First-principles data

compound; space group; method; result
cubic La6FeBi2; Fm-3m, cubic; r²SCAN+rVV10; "colour CIELAB (L*) 77; colour CIELAB (a*) -6; colour CIELAB (b*) 7; colour CIELAB (C*) 9"
PdPt5Sn2; Pbam; r2SCAN; resistivity times mean free path along worst axis 48.0 ×10⁻¹⁶ Ω m²
cubic Ni3CuC; Pm-3m, cubic; r2SCAN; states at the Fermi level 0.56 per eV per atom
tetragonal Hf4PdAu; P4/mmm, tetragonal; r2SCAN; "field gradient Vzz (Pd) -6.55 ×10²¹ V/m²; field gradient's asymmetry (Pd) 0.00; quadrupole coupling size (Pd) 105 MHz; highest NQR line (Pd) 31.4 MHz"
tetragonal Y3Zn2Ga; P4/mmm, tetragonal; r2SCAN; calculated band gap 0.00 eV
triclinic CuMg2WO6; P1, triclinic; r²SCAN+U; mean spins with what they induce (Cu) 1 μB
monoclinic Bi2CuPtO6; P21/c, monoclinic; r2SCAN; sizes of spin moments (with spin-orbit coupling, Cu) 0.59 μB
Na2Mn3I2Cl6; R-3m; r²SCAN+U+rVV10; electron mass (in the ab plane) 1.5 m_e
Cs2MnCl4F2; I4/mmm; HSE06; sizes of the largest moments within atomic spheres (Mn) 2.71 μB
monoclinic Ca4SiBr4; C2/m, monoclinic; r²SCAN+rVV10; volume 30.1 Å³ per atom
monoclinic Y3Sc7Ir4; C2/m, monoclinic; r2SCAN; formation energy -0.65 eV per atom
monoclinic CaLaPtGe2; C2/m, monoclinic; r2SCAN; "interband ε2 (0.5 eV) 38; interband ε2 (0.75 eV) 25; interband ε2 (1 eV) 19; interband ε2 (1.25 eV) 16; interband ε2 (1.5 eV) 16; interband ε2 (2 eV) 13"
triclinic TlFe2SnO6; P1, triclinic; r²SCAN+U; "electrons per atom (filled shells, Tl 6s) 0.8; band centre from the Fermi level (filled shells, Tl 6s) -7.03 eV; electrons per atom (filled shells, Tl 6p) 0.7; band centre from the Fermi level (filled shells, Tl 6p) -4.92 eV; electrons per atom (filled shells, Fe 3d) 5.9; band centre from the Fermi level (filled shells, Fe 3d) -5.14 eV"
Ca2YMgO; P4/mmm; r2SCAN; "plasma frequency 2.75 eV; rms Fermi velocity 4.26 ×10⁵ m/s; resistivity times mean free path 29.0 ×10⁻¹⁶ Ω m²; lowest plasma frequency 2.18 eV; highest plasma frequency 3.63 eV; resistivity times mean free path along best axis 18.3 ×10⁻¹⁶ Ω m²"
monoclinic Sr8In2Ga; C2/m, monoclinic; r2SCAN; "nearest neighbours (Sr–Ga) 3.36 Å; nearest neighbours (Sr–In) 3.37 Å"
YbCdSn; P-62m; r2SCAN; resistivity times mean free path along worst axis 170 ×10⁻¹⁶ Ω m²
monoclinic Pb2NpTeO8; P21/c, monoclinic; HSE06; calculated least direct gap 3.22 eV
tetragonal SrPa2Se5; I4/mcm, tetragonal; r²SCAN+rVV10; "field gradient Vzz (Sr) 0.35 ×10²¹ V/m²; field gradient's asymmetry (Sr) 0.00; quadrupole coupling size (Sr) 2.56 MHz; highest NQR line (Sr) 0.427 MHz"
monoclinic Ti8Sn2Sb; C2/m, monoclinic; r2SCAN; "plasma frequency 1.28 eV; rms Fermi velocity 1.49 ×10⁵ m/s; resistivity times mean free path 50.3 ×10⁻¹⁶ Ω m²; lowest plasma frequency 0.99 eV; highest plasma frequency 1.68 eV; resistivity times mean free path along best axis 32.3 ×10⁻¹⁶ Ω m²"
trigonal Cs3KMg2F9; P-3m1, trigonal; r2SCAN; states at the Fermi level per eV per atom of its element (F 2p) 1.26
orthorhombic Pt7Ge2B2; Cmmm, orthorhombic; r2SCAN; "electrons per atom (filled shells, B 2p) 2.5; band centre from the Fermi level (filled shells, B 2p) -5.52 eV"
monoclinic BaMo2O4(PO4)2; P21/c, monoclinic; r²SCAN shifted to the HSE06 gap; "onset of direct absorption at 1 per μm 4.55 eV; calculated onset above band gap 0.06 eV; onset of direct absorption at 10 per μm 4.77 eV; direct absorption at 589 nm 0.00 per μm; efficiency of an ideal solar cell 0.5 μm thick by direct absorption 0.0 %"
Pd6ZnBi; P4/mmm; r2SCAN; "electrons per atom (filled shells, Bi 6p) 2.9; band centre from the Fermi level (filled shells, Bi 6p) -4.47 eV"
monoclinic CoC6O2N6H8; C2/m, monoclinic; r²SCAN+rVV10; "electron mass (along b) 1.9 m_e; electron mass (at 9° from c) 19 m_e; electron mass (at 9° from the normal to the bc plane) 30 m_e"